[r2SCAN+rVV10] TiAl(101)/HfO₂(210) (polar orthorhombic hafnia structure) stack: interfacial distance = 1.91 Å